Computed values

Calculations on boron arsenide (No. 216) (in tension along [111], other stresses relaxed) with PBEsol (remark: the same calculation in r2SCAN missed its lab check) yield an ideal tensile strength σ_ideal at the first Cauchy stress maximum of 29.3 GPa.
Calculations on cadmium telluride (No. 216) (in tension along [110], other stresses relaxed) with r2SCAN (remark: this method missed its lab check) yield an ideal tensile strength σ_ideal at the first Cauchy stress maximum of 4.93 GPa and a theoretical strength as a fraction of the modulus of elasticity E of 0.123.